First-principles data

Al1 N1, point defect Os_Al, net spin 0 μB at charge +1 and 1 μB at charge 0 | DD-r2SCAN (remark: such barriers missed their lab check, and real ones can be far lower) | Marcus capture barrier (electron capture at charge +1): 1.50 eV | Marcus capture barrier (hole capture at charge 0): 2.40 eV
InGaZnO4 (P2/m), N on O's site next to a vacancy of Zn, with its cations ordered, on the O site with 2 Ga + 2 Zn neighbours at a mean 1.99 Å, net spin 1 μB at charge +2 and 2 μB at charge +1, in a metastable form at charge +2 | HISS (remark: the same atoms are lower as another defect; such barriers missed their lab check, and real ones can be far lower) | Marcus capture barrier (electron capture at charge +2): 0.01 eV | classical capture barrier from the configuration-coordinate curves (hole capture at charge +1): 0.00 eV | Marcus capture barrier (hole capture at charge +1): 0.01 eV
β-Ga₂O₃ (C2/m, No. 12), Hᵢ-Oᵢ, net spin 1 μB at charge +2 and 0 μB at charge +1 | HSE06 (remark: the pair isn't bound at some charges; from an extrapolated curve; such barriers missed their lab check, and real ones can be far lower) | Marcus capture barrier (electron capture at charge +2): 0.45 eV
diamond cubic Si (Fd-3m), In on Si's site next to In on Si's site, net spin 0 μB at charge 0 and 1 μB at charge -1 | r2SCAN (remark: such barriers missed their lab check, and real ones can be far lower) | Marcus capture barrier (electron capture at charge 0): 0.01 eV | Marcus capture barrier (hole capture at charge -1): 0.31 eV